Relaxed structures from a DFT study of these cases:
- a 2-atom Mn cluster on β-Si3N4(10-10) with 4.5 NH2 and 4.5 NH per nm²
- a single Mn adatom on β-Si3N4(10-10) with 4.5 NH2 and 4.5 NH per nm²
- a 3-atom Mn cluster on β-Si3N4(10-10) with 4.5 NH2 and 4.5 NH per nm²
- a 4-atom Mn cluster on β-Si3N4(10-10) with 4.5 NH2 and 4.5 NH per nm²
- a 5-atom Mn cluster on β-Si3N4(10-10) with 4.5 NH2 and 4.5 NH per nm²
- a 6-atom Mn cluster on β-Si3N4(10-10) with 4.5 NH2 and 4.5 NH per nm²

They can include metastable forms and reference structures, such as a clean host or a free molecule. Learned potentials proposed many of the starting structures, and made any amorphous part.

A slab (H30Mn6N54Si36, net moment 26 μB), relaxed in r2SCAN+rVV10 with the first 48 atoms held:
126
Lattice="11.5584 0 0 -1.5723 11.451 0 0 0 27.6" pbc="T T F"
H 10.956 0.417 2
H 8.768 2.326 2
H 6.58 4.234 2
H 4.391 6.142 2
H 2.203 8.051 2
H 0.014 9.96 2
H 4.838 0.961 3.159
H 2.649 2.87 3.159
H 0.461 4.778 3.159
H 9.831 6.686 3.159
H 7.642 8.595 3.159
H 5.454 10.504 3.159
Si 10.872 0.317 3.477
Si 8.683 2.225 3.477
Si 6.495 4.134 3.477
Si 4.306 6.042 3.477
Si 2.118 7.951 3.477
Si -0.071 9.859 3.477
N 5.232 0.477 3.956
N 9.247 0.663 3.975
N 3.044 2.386 3.956
N 7.058 2.571 3.975
N 0.855 4.294 3.956
N 4.87 4.48 3.975
N 10.225 6.203 3.956
N 2.681 6.388 3.975
N 8.037 8.111 3.956
N 0.493 8.297 3.975
N 5.848 10.02 3.956
N 9.863 10.205 3.975
N 0.355 1.511 4.179
N 9.725 3.42 4.179
N 7.536 5.328 4.179
N 5.348 7.237 4.179
N 3.159 9.145 4.179
N 0.971 11.054 4.179
Si 1.998 1.186 4.629
Si -0.19 3.095 4.629
Si 9.18 5.004 4.629
Si 6.991 6.912 4.629
Si 4.803 8.82 4.629
Si 2.614 10.729 4.629
Si 6.138 1.516 4.997
Si 3.95 3.425 4.997
Si 1.761 5.333 4.997
Si -0.427 7.242 4.997
Si 8.943 9.15 4.997
Si 6.754 11.059 4.997
N 7.254 0.597 5.948
N 2.879 4.417 5.947
N 0.687 6.326 5.944
N 10.058 8.232 5.945
N 7.868 10.133 5.941
N 5.074 2.515 5.951
N 2.106 1.271 6.357
N -0.06 3.191 6.355
N 9.305 5.105 6.357
N 7.11 7.021 6.359
N 4.91 8.921 6.355
N 2.708 10.805 6.357
Si 3.242 0.373 7.313
Si 1.057 2.273 7.314
Si 10.436 4.187 7.302
Si 8.251 6.117 7.303
Si 6.043 8.017 7.307
Si 3.856 9.918 7.313
Si 7.377 0.73 7.677
Si 5.196 2.638 7.682
Si 3.005 4.543 7.672
Si 0.814 6.463 7.666
Si 10.199 8.386 7.666
Si 8 10.277 7.662
N 9.021 0.4 8.131
N 2.452 6.123 8.135
N 0.283 8.052 8.135
N 9.644 9.965 8.122
N 6.848 2.322 8.165
N 4.652 4.231 8.158
N 4.156 1.438 8.278
N 1.964 3.342 8.303
N -0.221 5.254 8.298
N 9.171 7.172 8.276
N 6.962 9.073 8.282
N 4.763 10.982 8.291
N 0.157 1.254 8.396
N 9.539 3.142 8.355
N 7.347 5.085 8.377
N 5.135 6.989 8.378
N 2.965 8.881 8.395
N 0.769 10.804 8.402
Si 10.076 1.565 8.835
Si 7.915 3.514 8.813
Si 5.711 5.421 8.816
Si 3.493 7.299 8.84
Si 1.333 9.234 8.833
Si -0.87 11.125 8.863
H 2.219 2.971 9.213
H 0.074 4.846 9.173
H 4.211 1.246 9.287
H 9.245 6.942 9.255
H 6.69 9.138 9.253
H 4.49 11.064 9.271
N 9.843 1.379 10.535
N 3.303 7.044 10.534
N 7.832 3.457 10.571
N 5.65 5.252 10.572
N 1.256 9.143 10.59
N -0.972 10.815 10.554
H 9.286 0.612 10.883
H 8.426 2.684 10.895
H 4.77 5.646 10.907
H 2.712 6.318 10.908
H 1.568 8.243 10.939
H 0.297 9.345 10.893
H 9.661 10.706 10.941
H 8.232 4.297 10.984
H 6.375 5.807 11.025
H 10.56 1.639 11.196
H 3.688 7.646 11.25
H -0.403 11.382 11.187
Mn 5.847 3.238 11.42
Mn 2.347 10.678 11.548
Mn 3.601 1.815 12.05
Mn 5.916 0.669 12.285
Mn 4.013 0.08 13.942
Mn 5.295 2.651 13.946

A slab (H30Mn6N54Si36), relaxed in r2SCAN+rVV10 with the first 48 atoms held:
126
Lattice="11.5584 0 0 -1.5723 11.451 0 0 0 27.6" pbc="T T F"
H 10.956 0.417 2
H 8.768 2.326 2
H 6.58 4.234 2
H 4.391 6.142 2
H 2.203 8.051 2
H 0.014 9.96 2
H 4.838 0.961 3.159
H 2.649 2.87 3.159
H 0.461 4.778 3.159
H 9.831 6.686 3.159
H 7.642 8.595 3.159
H 5.454 10.504 3.159
Si 10.872 0.317 3.477
Si 8.683 2.225 3.477
Si 6.495 4.134 3.477
Si 4.306 6.042 3.477
Si 2.118 7.951 3.477
Si -0.071 9.859 3.477
N 5.232 0.477 3.956
N 9.247 0.663 3.975
N 3.044 2.386 3.956
N 7.058 2.571 3.975
N 0.855 4.294 3.956
N 4.87 4.48 3.975
N 10.225 6.203 3.956
N 2.681 6.388 3.975
N 8.037 8.111 3.956
N 0.493 8.297 3.975
N 5.848 10.02 3.956
N 9.863 10.205 3.975
N 0.355 1.511 4.179
N 9.725 3.42 4.179
N 7.536 5.328 4.179
N 5.348 7.237 4.179
N 3.159 9.145 4.179
N 0.971 11.054 4.179
Si 1.998 1.186 4.629
Si -0.19 3.095 4.629
Si 9.18 5.004 4.629
Si 6.991 6.912 4.629
Si 4.803 8.82 4.629
Si 2.614 10.729 4.629
Si 6.138 1.516 4.997
Si 3.95 3.425 4.997
Si 1.761 5.333 4.997
Si -0.427 7.242 4.997
Si 8.943 9.15 4.997
Si 6.754 11.059 4.997
N 7.258 0.596 5.944
N 5.074 2.515 5.949
N 2.886 4.426 5.949
N 10.056 8.228 5.946
N 7.865 10.131 5.942
N 0.689 6.327 5.952
N 2.109 1.278 6.349
N 2.716 10.82 6.35
N -0.075 3.183 6.352
N 9.294 5.095 6.361
N 7.103 7.005 6.369
N 4.91 8.914 6.356
Si 3.241 0.378 7.306
Si 1.06 2.276 7.306
Si 10.433 4.183 7.307
Si 8.252 6.107 7.316
Si 6.05 8.022 7.313
Si 3.855 9.925 7.302
Si 7.385 0.729 7.668
Si 5.198 2.642 7.677
Si 3.009 4.55 7.675
Si 0.807 6.466 7.68
Si 10.196 8.386 7.669
Si 8.004 10.281 7.662
N 9.029 0.407 8.134
N 6.852 2.321 8.139
N 4.667 4.244 8.148
N 9.644 9.967 8.113
N 2.451 6.132 8.167
N 0.273 8.054 8.156
N 4.16 1.441 8.268
N 1.97 3.348 8.27
N -0.225 5.252 8.297
N 9.165 7.172 8.282
N 6.964 9.08 8.287
N 4.771 10.981 8.278
N 0.171 1.254 8.389
N 9.54 3.144 8.375
N 7.36 5.074 8.421
N 5.144 6.993 8.403
N 2.955 8.894 8.371
N 0.772 10.809 8.385
Si 10.097 1.565 8.834
Si 7.912 3.489 8.825
Si 5.719 5.422 8.825
Si 3.506 7.33 8.823
Si 1.326 9.242 8.851
Si -0.861 11.12 8.855
H -0.023 4.909 9.23
H 4.107 1.355 9.284
H 2.015 3.173 9.275
H 9.255 6.938 9.26
H 6.676 9.171 9.252
H 4.493 11.077 9.254
N 9.912 1.403 10.545
N -0.966 10.781 10.537
N 7.832 3.257 10.59
N 5.652 5.311 10.604
N 3.3 7.147 10.577
N 1.313 9.007 10.571
H 8.657 2.645 10.796
H 2.432 7.733 10.761
H 9.357 0.646 10.926
H 0.377 9.116 10.949
H 9.663 10.671 10.915
H 6.566 5.37 11.033
H 5.109 6.071 10.995
H 10.693 1.633 11.149
H 8.001 4.098 11.132
H 4.007 7.65 11.117
H 1.901 9.693 11.061
H -0.417 11.368 11.165
Mn 2.364 5.289 11.332
Mn 6.338 1.953 11.414
Mn 4.403 3.673 11.444
Mn 2.109 2.766 12.036
Mn 4.689 10.919 12.06
Mn 4.117 0.985 12.217

A slab (H30Mn6N54Si36, net moment 18 μB), relaxed in r2SCAN+rVV10 with the first 48 atoms held:
126
Lattice="11.5584 0 0 -1.5723 11.451 0 0 0 27.6" pbc="T T F"
H 10.956 0.417 2
H 8.768 2.326 2
H 6.58 4.234 2
H 4.391 6.142 2
H 2.203 8.051 2
H 0.014 9.96 2
H 4.838 0.961 3.159
H 2.649 2.87 3.159
H 0.461 4.778 3.159
H 9.831 6.686 3.159
H 7.642 8.595 3.159
H 5.454 10.504 3.159
Si 10.872 0.317 3.477
Si 8.683 2.225 3.477
Si 6.495 4.134 3.477
Si 4.306 6.042 3.477
Si 2.118 7.951 3.477
Si -0.071 9.859 3.477
N 5.232 0.477 3.956
N 9.247 0.663 3.975
N 3.044 2.386 3.956
N 7.058 2.571 3.975
N 0.855 4.294 3.956
N 4.87 4.48 3.975
N 10.225 6.203 3.956
N 2.681 6.388 3.975
N 8.037 8.111 3.956
N 0.493 8.297 3.975
N 5.848 10.02 3.956
N 9.863 10.205 3.975
N 0.355 1.511 4.179
N 9.725 3.42 4.179
N 7.536 5.328 4.179
N 5.348 7.237 4.179
N 3.159 9.145 4.179
N 0.971 11.054 4.179
Si 1.998 1.186 4.629
Si -0.19 3.095 4.629
Si 9.18 5.004 4.629
Si 6.991 6.912 4.629
Si 4.803 8.82 4.629
Si 2.614 10.729 4.629
Si 6.138 1.516 4.997
Si 3.95 3.425 4.997
Si 1.761 5.333 4.997
Si -0.427 7.242 4.997
Si 8.943 9.15 4.997
Si 6.754 11.059 4.997
N 5.059 2.501 5.946
N 2.881 4.423 5.936
N 0.698 6.326 5.938
N 10.056 8.223 5.947
N 7.258 0.599 5.954
N 7.872 10.143 5.954
N 2.106 1.272 6.357
N -0.062 3.214 6.367
N 9.276 5.096 6.356
N 7.089 7 6.356
N 4.904 8.908 6.357
N 2.719 10.816 6.356
Si 3.231 0.353 7.312
Si 1.038 2.258 7.302
Si 10.396 4.176 7.301
Si 8.211 6.088 7.312
Si 6.029 7.994 7.312
Si 3.844 9.902 7.312
Si 7.384 0.734 7.687
Si 5.192 2.638 7.67
Si 3.027 4.562 7.652
Si 0.826 6.48 7.654
Si 10.183 8.363 7.672
Si 7.999 10.277 7.687
N 4.644 4.221 8.129
N 2.459 6.13 8.132
N 0.268 8.034 8.134
N 9.025 0.407 8.189
N 6.821 2.314 8.15
N 9.641 9.933 8.153
N 4.122 1.45 8.286
N 1.965 3.344 8.301
N -0.219 5.246 8.3
N 9.163 7.131 8.284
N 6.957 9.058 8.283
N 4.756 10.978 8.283
N 0.144 1.238 8.373
N 9.501 3.159 8.373
N 7.324 5.072 8.398
N 5.133 6.964 8.387
N 2.937 8.878 8.384
N 0.764 10.792 8.395
Si 10.086 1.609 8.88
Si 7.871 3.489 8.87
Si 5.691 5.386 8.87
Si 3.506 7.316 8.859
Si 1.298 9.219 8.87
Si -0.88 11.121 8.869
H 2.477 2.792 8.994
H 10.734 5.654 9.018
H 4.187 1.232 9.274
H 8.995 7.111 9.285
H 6.901 8.93 9.283
H 4.743 10.814 9.28
Mn 0.918 4.339 10.007
N 10.053 1.561 10.637
N 7.805 3.2 10.562
N 5.535 5.191 10.554
N 3.417 7.211 10.624
N 1.144 9.037 10.557
N -1.146 11.011 10.563
H 10.382 0.641 10.943
H 9.096 1.745 10.949
H 6.879 3.159 10.964
H 4.766 4.666 10.964
H 4.339 6.997 11.002
H 3.063 8.091 10.998
H 0.702 8.216 10.967
H -1.073 10.085 10.962
H 0.949 0.222 11.136
H 8.399 3.799 11.134
H 6.272 5.396 11.21
H 1.238 9.801 11.207
Mn -0.31 2.944 11.83
Mn 2.471 3.007 11.818
Mn -0.625 5.705 11.805
Mn 2.17 5.785 11.776
Mn 0.943 4.386 13.521

A slab (H30Mn6N54Si36, net moment 10 μB), relaxed in r2SCAN+rVV10 with the first 48 atoms held:
126
Lattice="11.5584 0 0 -1.5723 11.451 0 0 0 27.6" pbc="T T F"
H 10.956 0.417 2
H 8.768 2.326 2
H 6.58 4.234 2
H 4.391 6.142 2
H 2.203 8.051 2
H 0.014 9.96 2
H 4.838 0.961 3.159
H 2.649 2.87 3.159
H 0.461 4.778 3.159
H 9.831 6.686 3.159
H 7.642 8.595 3.159
H 5.454 10.504 3.159
Si 10.872 0.317 3.477
Si 8.683 2.225 3.477
Si 6.495 4.134 3.477
Si 4.306 6.042 3.477
Si 2.118 7.951 3.477
Si -0.071 9.859 3.477
N 5.232 0.477 3.956
N 9.247 0.663 3.975
N 3.044 2.386 3.956
N 7.058 2.571 3.975
N 0.855 4.294 3.956
N 4.87 4.48 3.975
N 10.225 6.203 3.956
N 2.681 6.388 3.975
N 8.037 8.111 3.956
N 0.493 8.297 3.975
N 5.848 10.02 3.956
N 9.863 10.205 3.975
N 0.355 1.511 4.179
N 9.725 3.42 4.179
N 7.536 5.328 4.179
N 5.348 7.237 4.179
N 3.159 9.145 4.179
N 0.971 11.054 4.179
Si 1.998 1.186 4.629
Si -0.19 3.095 4.629
Si 9.18 5.004 4.629
Si 6.991 6.912 4.629
Si 4.803 8.82 4.629
Si 2.614 10.729 4.629
Si 6.138 1.516 4.997
Si 3.95 3.425 4.997
Si 1.761 5.333 4.997
Si -0.427 7.242 4.997
Si 8.943 9.15 4.997
Si 6.754 11.059 4.997
N 5.058 2.497 5.944
N 2.879 4.421 5.937
N 0.701 6.331 5.943
N 10.058 8.226 5.944
N 7.867 10.14 5.948
N 7.256 0.597 5.951
N 2.104 1.279 6.36
N -0.065 3.209 6.37
N 9.278 5.085 6.358
N 7.103 7.001 6.353
N 4.911 8.913 6.359
N 2.719 10.817 6.359
Si 3.23 0.363 7.313
Si 1.044 2.272 7.316
Si 10.406 4.18 7.314
Si 8.221 6.087 7.315
Si 6.047 7.998 7.306
Si 3.861 9.922 7.31
Si 7.395 0.748 7.678
Si 5.195 2.639 7.666
Si 3.027 4.563 7.652
Si 0.829 6.482 7.663
Si 10.184 8.364 7.667
Si 7.998 10.283 7.674
N 6.831 2.324 8.136
N 4.648 4.221 8.12
N 2.479 6.146 8.124
N 0.277 8.055 8.135
N 9.636 9.938 8.13
N 9.036 0.417 8.164
N 4.127 1.452 8.283
N 1.955 3.368 8.319
N -0.204 5.247 8.3
N 9.166 7.139 8.279
N 6.958 9.069 8.281
N 4.771 10.995 8.279
N 0.154 1.238 8.384
N 9.514 3.164 8.4
N 7.332 5.072 8.403
N 5.158 6.964 8.377
N 2.967 8.902 8.408
N 0.759 10.796 8.395
Si 3.533 7.328 8.836
Si 1.325 9.228 8.849
Si 10.094 1.605 8.88
Si 7.875 3.49 8.877
Si 5.694 5.382 8.865
Si -0.886 11.111 8.86
H 2.426 2.834 9.055
H -0.738 5.623 9.096
H 4.118 1.292 9.285
H 9.146 7.002 9.288
H 7.016 8.843 9.263
H 4.758 10.835 9.276
Mn 0.949 4.435 10.178
N 5.471 5.158 10.541
N -1.104 10.856 10.537
N 10.005 1.502 10.639
N 7.778 3.179 10.565
N 3.397 7.236 10.584
N 1.239 9.015 10.599
H 10.217 0.557 10.948
H 9.051 1.771 10.914
H 6.843 3.111 10.943
H 4.804 4.482 10.91
H 3.952 6.446 10.925
H 0.346 9.388 10.922
H 9.896 10.104 10.913
H 3.788 8.066 11.023
H 1.942 9.585 11.069
H 0.864 0.031 11.236
H 8.335 3.8 11.158
H 6.143 5.455 11.233
Mn 1.336 6.883 11.353
Mn 10.565 5.622 11.739
Mn -0.237 2.807 11.794
Mn 2.413 2.924 11.826
Mn 1.066 4.788 12.993

A slab (H30Mn6N54Si36), relaxed in PBEsol with the first 48 atoms held:
126
Lattice="11.5584 0 0 -1.5723 11.451 0 0 0 27.6" pbc="T T F"
H 10.956 0.417 2
H 8.768 2.326 2
H 6.58 4.234 2
H 4.391 6.142 2
H 2.203 8.051 2
H 0.014 9.96 2
H 4.838 0.961 3.159
H 2.649 2.87 3.159
H 0.461 4.778 3.159
H 9.831 6.686 3.159
H 7.642 8.595 3.159
H 5.454 10.504 3.159
Si 10.872 0.317 3.477
Si 8.683 2.225 3.477
Si 6.495 4.134 3.477
Si 4.306 6.042 3.477
Si 2.118 7.951 3.477
Si -0.071 9.859 3.477
N 5.232 0.477 3.956
N 9.247 0.663 3.975
N 3.044 2.386 3.956
N 7.058 2.571 3.975
N 0.855 4.294 3.956
N 4.87 4.48 3.975
N 10.225 6.203 3.956
N 2.681 6.388 3.975
N 8.037 8.111 3.956
N 0.493 8.297 3.975
N 5.848 10.02 3.956
N 9.863 10.205 3.975
N 0.355 1.511 4.179
N 9.725 3.42 4.179
N 7.536 5.328 4.179
N 5.348 7.237 4.179
N 3.159 9.145 4.179
N 0.971 11.054 4.179
Si 1.998 1.186 4.629
Si -0.19 3.095 4.629
Si 9.18 5.004 4.629
Si 6.991 6.912 4.629
Si 4.803 8.82 4.629
Si 2.614 10.729 4.629
Si 6.138 1.516 4.997
Si 3.95 3.425 4.997
Si 1.761 5.333 4.997
Si -0.427 7.242 4.997
Si 8.943 9.15 4.997
Si 6.754 11.059 4.997
N 7.259 0.598 5.946
N 5.072 2.512 5.956
N 2.887 4.428 5.953
N 0.691 6.331 5.959
N 10.062 8.234 5.957
N 7.871 10.134 5.951
N 2.111 1.285 6.355
N -0.075 3.189 6.359
N 9.296 5.101 6.369
N 7.102 7.008 6.375
N 4.911 8.911 6.361
N 2.726 10.832 6.357
Si 3.259 0.402 7.318
Si 1.073 2.296 7.319
Si 10.446 4.202 7.323
Si 8.262 6.124 7.329
Si 6.062 8.037 7.327
Si 3.874 9.944 7.311
Si 7.402 0.748 7.671
Si 5.213 2.661 7.69
Si 3.023 4.567 7.681
Si 0.822 6.486 7.689
Si 10.212 8.406 7.685
Si 8.016 10.295 7.676
N 9.048 0.429 8.138
N 6.878 2.348 8.122
N 4.69 4.275 8.135
N 9.66 9.987 8.148
N 2.472 6.158 8.166
N 0.295 8.078 8.177
N 4.173 1.462 8.297
N 1.986 3.364 8.289
N -0.208 5.272 8.312
N 9.176 7.191 8.296
N 6.977 9.093 8.314
N 4.797 10.994 8.286
N 0.186 1.282 8.428
N 9.561 3.177 8.425
N 2.982 8.92 8.405
N 0.791 10.835 8.408
N 7.38 5.105 8.466
N 5.165 7.022 8.453
Si 10.106 1.586 8.862
Si 7.919 3.507 8.853
Si 5.731 5.441 8.861
Si 3.519 7.348 8.858
Si 1.35 9.269 8.873
Si -0.84 11.148 8.888
H 4.077 1.42 9.322
H 2.032 3.204 9.311
H -0.036 4.957 9.271
H 9.127 7.053 9.302
H 6.633 9.23 9.265
H 4.644 11.003 9.307
N 9.875 1.394 10.577
N 7.784 3.226 10.613
N 5.647 5.318 10.648
N 3.268 7.145 10.612
N 1.348 9.056 10.611
N -0.904 10.831 10.59
H 8.578 2.538 10.808
H 2.383 7.753 10.788
H 9.297 0.618 10.918
H 0.399 9.227 10.975
H 9.72 10.786 10.996
Mn 2.485 5.231 11.131
H 6.57 5.245 11.085
H 5.18 6.126 11.068
H 1.949 9.761 11.068
H 10.639 1.623 11.215
Mn 6.13 2.111 11.246
Mn 4.411 3.7 11.219
H 8.027 4.044 11.184
H 3.975 7.639 11.179
H -0.31 11.438 11.173
Mn 4.659 11.373 11.925
Mn 2.479 2.797 11.956
Mn 4.38 1.494 12.763

A slab (H30Mn6N54Si36), relaxed in rev-vdW-DF2 with the first 48 atoms held:
126
Lattice="11.5584 0 0 -1.5723 11.451 0 0 0 27.6" pbc="T T F"
H 10.956 0.417 2
H 8.768 2.326 2
H 6.58 4.234 2
H 4.391 6.142 2
H 2.203 8.051 2
H 0.014 9.96 2
H 4.838 0.961 3.159
H 2.649 2.87 3.159
H 0.461 4.778 3.159
H 9.831 6.686 3.159
H 7.642 8.595 3.159
H 5.454 10.504 3.159
Si 10.872 0.317 3.477
Si 8.683 2.225 3.477
Si 6.495 4.134 3.477
Si 4.306 6.042 3.477
Si 2.118 7.951 3.477
Si -0.071 9.859 3.477
N 5.232 0.477 3.956
N 9.247 0.663 3.975
N 3.044 2.386 3.956
N 7.058 2.571 3.975
N 0.855 4.294 3.956
N 4.87 4.48 3.975
N 10.225 6.203 3.956
N 2.681 6.388 3.975
N 8.037 8.111 3.956
N 0.493 8.297 3.975
N 5.848 10.02 3.956
N 9.863 10.205 3.975
N 0.355 1.511 4.179
N 9.725 3.42 4.179
N 7.536 5.328 4.179
N 5.348 7.237 4.179
N 3.159 9.145 4.179
N 0.971 11.054 4.179
Si 1.998 1.186 4.629
Si -0.19 3.095 4.629
Si 9.18 5.004 4.629
Si 6.991 6.912 4.629
Si 4.803 8.82 4.629
Si 2.614 10.729 4.629
Si 6.138 1.516 4.997
Si 3.95 3.425 4.997
Si 1.761 5.333 4.997
Si -0.427 7.242 4.997
Si 8.943 9.15 4.997
Si 6.754 11.059 4.997
N 7.259 0.599 5.951
N 5.073 2.514 5.96
N 2.887 4.426 5.957
N 0.689 6.329 5.964
N 10.06 8.231 5.959
N 7.866 10.132 5.954
N 2.109 1.283 6.359
N -0.076 3.188 6.362
N 9.292 5.097 6.372
N 7.099 7.004 6.379
N 4.907 8.909 6.367
N 2.718 10.824 6.361
Si 3.252 0.394 7.328
Si 1.07 2.294 7.327
Si 10.443 4.199 7.33
Si 8.258 6.119 7.337
Si 6.058 8.032 7.336
Si 3.866 9.937 7.322
Si 7.403 0.751 7.68
Si 5.213 2.662 7.695
Si 3.024 4.572 7.689
Si 0.826 6.488 7.697
Si 10.212 8.404 7.691
Si 8.017 10.299 7.682
N 9.05 0.434 8.148
N 6.874 2.347 8.148
N 9.663 9.991 8.139
N 4.689 4.271 8.16
N 2.477 6.162 8.173
N 0.295 8.079 8.186
N 4.171 1.46 8.299
N 1.985 3.367 8.295
N -0.208 5.271 8.32
N 9.174 7.189 8.308
N 6.975 9.095 8.314
N 4.788 11 8.292
N 0.19 1.284 8.444
N 9.561 3.177 8.439
N 2.981 8.923 8.432
N 0.791 10.837 8.436
N 7.379 5.104 8.483
N 5.169 7.021 8.471
Si 10.109 1.587 8.884
Si 7.922 3.509 8.876
Si 5.731 5.44 8.884
Si 3.521 7.346 8.88
Si 1.346 9.267 8.905
Si -0.847 11.144 8.905
H 4.076 1.402 9.323
H 1.985 3.228 9.318
H -0.071 4.982 9.292
H 9.196 7.001 9.308
H 6.714 9.157 9.299
H 4.606 11.021 9.304
N 9.897 1.398 10.601
N 7.794 3.245 10.645
N 3.296 7.139 10.642
N 1.326 9.037 10.638
N -0.953 10.8 10.599
N 5.636 5.299 10.676
H 2.415 7.716 10.832
H 8.599 2.595 10.858
H 9.322 0.629 10.961
H 0.378 9.167 11.008
H 9.669 10.697 10.984
H 6.559 5.287 11.114
H 5.14 6.092 11.085
H 1.919 9.732 11.124
H 10.676 1.62 11.222
H 7.999 4.08 11.203
H 4.004 7.658 11.186
H -0.385 11.394 11.219
Mn 4.355 3.654 11.33
Mn 6.192 2.009 11.372
Mn 2.447 5.244 11.379
Mn 2.289 2.73 11.947
Mn 4.724 11.114 11.977
Mn 4.199 1.172 12.473

A slab (H30Mn6N54Si36, net moment 2 μB), relaxed in PBEsol with the first 48 atoms held:
126
Lattice="11.5584 0 0 -1.5723 11.451 0 0 0 27.6" pbc="T T F"
H 10.956 0.417 2
H 8.768 2.326 2
H 6.58 4.234 2
H 4.391 6.142 2
H 2.203 8.051 2
H 0.014 9.96 2
H 4.838 0.961 3.159
H 2.649 2.87 3.159
H 0.461 4.778 3.159
H 9.831 6.686 3.159
H 7.642 8.595 3.159
H 5.454 10.504 3.159
Si 10.872 0.317 3.477
Si 8.683 2.225 3.477
Si 6.495 4.134 3.477
Si 4.306 6.042 3.477
Si 2.118 7.951 3.477
Si -0.071 9.859 3.477
N 5.232 0.477 3.956
N 9.247 0.663 3.975
N 3.044 2.386 3.956
N 7.058 2.571 3.975
N 0.855 4.294 3.956
N 4.87 4.48 3.975
N 10.225 6.203 3.956
N 2.681 6.388 3.975
N 8.037 8.111 3.956
N 0.493 8.297 3.975
N 5.848 10.02 3.956
N 9.863 10.205 3.975
N 0.355 1.511 4.179
N 9.725 3.42 4.179
N 7.536 5.328 4.179
N 5.348 7.237 4.179
N 3.159 9.145 4.179
N 0.971 11.054 4.179
Si 1.998 1.186 4.629
Si -0.19 3.095 4.629
Si 9.18 5.004 4.629
Si 6.991 6.912 4.629
Si 4.803 8.82 4.629
Si 2.614 10.729 4.629
Si 6.138 1.516 4.997
Si 3.95 3.425 4.997
Si 1.761 5.333 4.997
Si -0.427 7.242 4.997
Si 8.943 9.15 4.997
Si 6.754 11.059 4.997
N 5.062 2.503 5.95
N 2.881 4.42 5.933
N 0.689 6.323 5.941
N 7.26 0.605 5.963
N 10.056 8.23 5.957
N 7.876 10.151 5.965
N 2.131 1.292 6.367
N -0.065 3.204 6.36
N 9.285 5.098 6.36
N 7.098 6.999 6.367
N 4.911 8.901 6.37
N 2.736 10.82 6.367
Si 3.242 0.358 7.325
Si 1.04 2.274 7.304
Si 10.416 4.186 7.311
Si 8.227 6.089 7.33
Si 6.046 7.998 7.333
Si 3.858 9.907 7.332
Si 3.032 4.585 7.646
Si 7.397 0.746 7.702
Si 5.204 2.653 7.674
Si 0.833 6.471 7.664
Si 10.193 8.359 7.69
Si 8.013 10.289 7.705
N 4.652 4.237 8.116
N 2.495 6.168 8.071
N 0.283 8.033 8.147
N 9.035 0.418 8.221
N 6.824 2.323 8.174
N 9.652 9.934 8.185
N 4.107 1.478 8.328
N 1.986 3.347 8.338
N -0.139 5.189 8.302
N 9.177 7.127 8.313
N 6.956 9.077 8.312
N 4.751 11 8.316
N 0.152 1.231 8.355
N 9.498 3.164 8.362
N 7.33 5.08 8.428
N 2.962 8.897 8.444
N 0.781 10.791 8.414
N 5.161 6.982 8.453
H 2.656 2.694 8.803
Si 10.11 1.635 8.891
Si 7.885 3.498 8.898
Si 5.694 5.383 8.902
Si 3.514 7.315 8.873
Si 1.304 9.214 8.901
Si -0.865 11.131 8.893
H 4.403 1.08 9.222
H -0.525 5.392 9.294
H 9.281 6.873 9.304
H 7.112 8.772 9.272
H 4.957 10.656 9.254
Mn 0.994 4.248 9.928
N 7.865 3.226 10.602
N 5.495 5.076 10.575
N 3.312 7.105 10.64
N 1.065 9.017 10.584
N -1.101 11.102 10.603
N 10.133 1.653 10.658
H 4.614 4.668 10.946
H 10.521 0.745 10.987
H 9.167 1.837 10.994
H 6.94 3.366 11.017
H 2.967 7.988 11.045
H 0.75 8.114 10.98
H -0.88 10.201 11.034
H 0.971 0.409 11.103
H 8.562 3.8 11.11
H 4.211 6.829 11.06
Mn -0.23 3.234 11.343
H 6.101 5.46 11.298
Mn 1.879 5.671 11.316
H 1.327 9.705 11.287
Mn 2.304 3.168 11.502
Mn -0.451 5.526 11.603
Mn 1.019 4.301 12.944
